r²SCAN+rVV10 run on TeCl in C2/m finished: electron DOS effective mass = 0.78 m₀, conduction-band effective DOS at 300 K = 1.7e+19 cm⁻³, energy separation to the next conduction band = 0.53 eV, effective hole mass = 1.6 m₀, DOS effective mass m*_DOS (holes) = 2.9 m₀, hole effective density of states (Nv) at 300 K = 1.3e+20 cm⁻³
r2SCAN meta-GGA run on MgIr2Al in Fm-3m finished: iridium 5d density of states at the Fermi energy per eV per iridium atom = 0.27, aluminum 3p density of states at the Fermi energy per eV per aluminum atom = 0.18
r²SCAN+U run on RbCe(SO4)2·H2O in P21/c, monoclinic finished: K/μ = 1.81, P-wave velocity VP = 4.05 km s⁻¹, shear sound velocity = 2.29 km s⁻¹, Debye sound velocity vD = 2.54 km s⁻¹, ΘD = 318 K, minimum lattice thermal conductivity = 0.84 W/m·K
r2SCAN meta-GGA run on La6Pd2N in P21/c, monoclinic finished: density of states at the Fermi level = 0.90 per eV per atom
r2SCAN meta-GGA run on RbTlIBr in P4/mmm finished: r2SCAN-calculated gap in the absence of spin-orbit effects = 2.84 eV
HSE06 hybrid DFT run on Cs2VCl5F in I4mm, tetragonal finished: calculated smallest direct gap = 2.78 eV
r²SCAN+rVV10 run on CaCd2Cl6 in R3, rhombohedral finished: conduction-band effective mass = 0.48 m₀
r2SCAN meta-GGA run on Ni5RhIn3Sn3 in Pmm2, orthorhombic finished: σ_abs/V for a small spherical nanoparticle in water at λ = 400–700 nm = 21 μm²/μm³, σ_abs/V for a small spherical nanoparticle in water at λ = 700–1350 nm = 4.0 μm²/μm³
r²SCAN+rVV10 shifted to the HSE06 gap run on MnC10O2N8H8 in P-1, triclinic finished: calculated excess of the optical onset over the energy gap = 0.01 eV, lowest photon energy with direct absorption coefficient α_dir ≥ 10 μm⁻¹ = 2.62 eV, direct absorption coefficient at 589 nm = 0.00 per μm, limiting efficiency of a 0.5-micrometre-thick solar cell based on the direct absorption spectrum = 7.5 %
r2SCAN meta-GGA run on BaSrRhO4 in I4mm, tetragonal (remark: metallic, and in good metals electrons carry most of the heat) finished: K/μ = 2.22, P-wave velocity VP = 5.65 km s⁻¹, shear sound velocity = 2.99 km s⁻¹, Debye sound velocity vD = 3.35 km s⁻¹, ΘD = 409 K, minimum lattice thermal conductivity = 1.1 W/m·K
r²SCAN+rVV10 run on NbN2F5 in Imm2 finished: c-axis electron effective mass = 2.1 m₀, electron effective mass me* along the b direction = 15 m₀, me* along a = 21 m₀
r2SCAN meta-GGA run on Sc3Pd4Ga2 in C2/m, monoclinic finished: hyperbolic window width = 0.00 eV, average interband ε₂ between 800 and 2500 nm = 41
r2SCAN meta-GGA run on CaBiRhO6 in P-31c, trigonal finished: oxygen 2p occupation number per atom = 4.9, DOS-weighted average of E − EF over occupied O 2p states = -2.90 eV
r2SCAN meta-GGA run on NaIrF6 in C2/m, monoclinic finished: distance to the convex hull = 5 meV atom⁻¹, cohesive energy of the solid = 3.76 eV atom⁻¹, mass density = 4.27 g/cm3, formation enthalpy with spin-orbit coupling = -2.100 eV atom⁻¹
r2SCAN meta-GGA run on NaNiPaSe3 in Cmcm, orthorhombic finished: ΔHf = -1.29 eV atom⁻¹
r2SCAN meta-GGA run on Ti2PdCu3 in C2/c, monoclinic finished: average QTAIM atomic volume of Ti = 10.6 Å3, average QTAIM atomic volume of Pd = 18.8 Å3, average QTAIM atomic volume of Cu = 13.9 Å3
r2SCAN meta-GGA run on Tl2Ra3O5Cl2 in I4/mmm, tetragonal finished: reflection dip wavelength λ_dip = 700 nm, R at the reflectance dip = 12 %
r2SCAN meta-GGA run on Ti5Ta5Mo2 in C2/m, monoclinic finished: Vzz at the Mo nucleus = -1.46 ×10²¹ V/m², ηQ(Mo) = 0.64, magnitude of e²qQ/h at the Mo site = 0.774 MHz, Mo NQR frequency ν_NQR (highest line) = 0.217 MHz
r2SCAN meta-GGA run on HfNiRh2 in P4/mmm finished: interband imaginary permittivity ε″ at 0.5 eV = 25, interband imaginary permittivity ε″ at 0.75 eV = 37, interband imaginary permittivity ε″ at 1 eV = 39, interband imaginary permittivity ε″ at 1.25 eV = 32, interband imaginary permittivity ε″ at 1.5 eV = 21, interband imaginary permittivity ε″ at 2 eV = 15
r2SCAN meta-GGA run on ScHfNi in Pnma finished: scandium 3d occupation number per atom = 1.8, DOS-weighted average of E − EF over occupied Sc 3d states = -1.67 eV, hafnium 5d occupation number per atom = 3.3, DOS-weighted average of E − EF over occupied Hf 5d states = -1.95 eV, nickel 3d occupation number per atom = 8.8, DOS-weighted average of E − EF over occupied Ni 3d states = -2.44 eV
r²SCAN+rVV10 run on Cs3In2PuBr9 in C2/m, monoclinic finished: size of the spin moment per plutonium atom with spin-orbit interaction included = 4.64 Bohr magnetons
r2SCAN meta-GGA run on ZrV4Mo5 in P4/mmm, tetragonal finished: density of states at the Fermi level = 0.86 per eV per atom
r2SCAN meta-GGA run on LaCoPN in P4/nmm finished: cell volume per atom = 14.5 Å³ per atom
r2SCAN meta-GGA run on Ni6IrCu in P4/mmm, tetragonal finished: ΔHf = 0.02 eV atom⁻¹